First-principles data

Q: What does PBEsol give for Na2LiSbSe4 [I-4, #82] (remark: doubtful: it relaxed to a cell whose proportions differ from the given one's by over 8%)?
A: The directionally averaged hole effective mass (harmonic mean) is 0.969 mₑ, the elastic constant C11 is 40.57 GPa, the elastic constant C12 is 13.73 GPa, the elastic constant C13 is 18.73 GPa and the elastic constant C33 is 20.02 GPa.

Task: estimate the PET-OMat-S (machine-learned potential) result for Cu2HgGeS2Te2 [Fmm2, #42] (+0.8% biaxial strain in the (010) plane).
Answer: lowest Γ-point phonon frequency excluding acoustic modes (imaginary reported as negative) 21.02 cm-1

Task: estimate the r2SCAN result for GaAl3P2Sb2 [P-4m2, #115].
Answer: ΔE_f -0.43 eV atom⁻¹

Q: What does RS-DDH give for ordered Ba0.5Sr0.5Te [R-3m, #166] (+1.5% uniaxial strain along [11-20])?
A: The calculated energy gap is 2.66 eV.

Q: What does HSE12+SOC give for Mg2SbN [R-3m, #166]?
A: The density of electronic states g(E) within roughly 0.2 eV on either side of the Fermi level is 0.089 states/eV per atom.

Task: estimate the BLYP result for MnAuNi [I4mm, #107] (remark: not the ground state).
Answer: ΔE_f -0.06 eV atom⁻¹

Task: estimate the PET-MAD-S 1.6 (machine-learned potential) result for Cu2InAlS3Se [P1, #1].
Answer: lowest Γ-point phonon frequency excluding acoustic modes (imaginary reported as negative) 61.21 cm-1

Q: What does r2SCAN+rVV10 give for Nb2PdSi2 [Immm, #71] (+1.5% uniaxial strain along [100], other dimensions held)?
A: The density of electronic states g(E) within roughly 0.2 eV on either side of the Fermi level is 0.302 states/eV per atom, the E(ε) − E(0) is 3.456 meV atom⁻¹ and the uniaxial stress (tension positive) is 4.842 GPa.

Q: What does SevenNet-0 (machine-learned potential) give for La2Pd2PSbO2 [P4mm, #99] (on the lattice of La2Pd2PAsO2) (remark: doubtful: it relaxed to a cell whose proportions differ from the given one's by over 8%)?
A: The lowest Γ-point phonon frequency excluding acoustic modes (imaginary reported as negative) is 61.87 cm-1.

Task: estimate the PBEsol result for Ba4LiZn [P4/mmm].
Answer: ΔE_f -0.04 eV atom⁻¹

Q: What does rev-vdW-DF2 give for HfZr2Se6 [P-31m, #162]?
A: The ΔE_f is -1.41 eV atom⁻¹.

Q: What does SCAN give for Zr3W3Ge2Si [P-62m, #189]?
A: The density of electronic states g(E) within roughly 0.2 eV on either side of the Fermi level is 0.986 states/eV per atom.

Task: estimate the r2SCAN+rVV10+SOC result for BaSrPb2Br8 [P-1, #2].
Answer: ΔE_f -1.86 eV atom⁻¹

Task: estimate the PBEsol result for Hg2Zn2Se3S [C2, #5].
Answer: average volume per atom 24.4 Å³ per atom

Q: What does LDA give for In2AlGaTe4 [Cm, #8] (remark: doubtful: it includes the strain energy of another functional's geometry)?
A: The ΔE_f is -0.24 eV atom⁻¹.

Task: estimate the PBEsol result for Ca3AgGa2 [P4/mmm, #123].
Answer: density of electronic states g(E) within roughly 0.2 eV on either side of the Fermi level 0.478 states/eV per atom, direction-averaged ω_p 5.523 eV, ħω_p,ab 5.825 eV, c-axis unscreened plasma energy 4.862 eV, orientationally averaged ρλ figure of merit 12.71 10⁻¹⁶ Ω m² and basal-plane ρλ 11.16 10⁻¹⁶ Ω m²

Q: What does HSE06 give for FrBr2 [C2/m]?
A: The lowest Γ-point phonon frequency excluding acoustic modes (imaginary reported as negative) is 13.57 cm-1.

Task: estimate the HSE03 result for ordered Sn0.75Ge0.25 [Fm-3m, #225].
Answer: calculated energy gap 0.00 eV

Q: What does HSE06 give for ZrAuGa2 [P4/mmm, #123]?
A: The density of electronic states g(E) within roughly 0.2 eV on either side of the Fermi level is 0.274 states/eV per atom, the avg. Fermi velocity v_F is 8.202 10⁵ m/s, the G_Hill is 55.22 GPa, the Hill Young's modulus E_H is 144.2 GPa, the elastic constant C11 is 182.4 GPa and the elastic constant C12 is 109.4 GPa.

Task: estimate the r2SCAN result for ordered Sn0.2Si0.8 [C2/m, #12].
Answer: unit-cell parameter a 13.28 Å, lattice parameter b 3.996 Å, c-axis lattice parameter 9.801 Å, mass density 3.381 g/cm3, mean nearest-neighbour (NN) spacing 2.395 Å and lattice angle β of the conventional cell 119.2 degrees

Task: estimate the r2SCAN result for SnPb4Se2Te3 [R3m].
Answer: directionally averaged hole effective mass (harmonic mean) 0.155 mₑ

Task: estimate the r2SCAN result for BaCu4As2 [Cmmm] (+2.4% biaxial strain in the (100) plane) (remark: doubtful).
Answer: E(ε) − E(0) 8.919 meV atom⁻¹

Q: What does SOGGA give for ZnIn2SnN4 [I-42m, #121] (remark: without LO-TO splitting)?
A: The highest phonon wavenumber at q = 0 (without LO–TO splitting) is 613 cm-1.

Task: estimate the SevenNet-0 (machine-learned potential) result for ordered Mg0.75Cd0.25O [P-6m2, #187].
Answer: lowest Γ-point phonon frequency excluding acoustic modes (imaginary reported as negative) 108.5 cm-1